A (101)-oriented surface of La3Mg3Ni2Au (space group Pnma) (no spin) was studied in r²SCAN, where its work function equals 2.73 eV. Within GGA-PBE, a (111)-oriented surface of Ni2ZrSn (space group Fm-3m) (no spin) is found to have a work function of 4.56 eV. A (011)-oriented surface of RhPtGe (space group Pnma) was studied in r²SCAN, where its work function equals 4.86 eV. The (101) surface of HfMoGe (space group Pnma) was studied in r²SCAN, where its work function equals 3.83 eV. A (112)-oriented surface of ThPt2 (space group I4/mmm) was studied in r²SCAN+rVV10, where its work function equals 3.90 eV. A (20-1)-oriented surface of tungsten diphosphide (space group C2/m) was studied in r²SCAN, where its work function equals 5.36 eV. A (001)-oriented surface of LiBaPt (space group P4/nmm) was studied in r²SCAN, where its work function equals 2.19 eV. The (010) surface of RbBa4Au5 (space group Cmcm) was studied in GGA-PBE, where its work function equals 1.50 eV.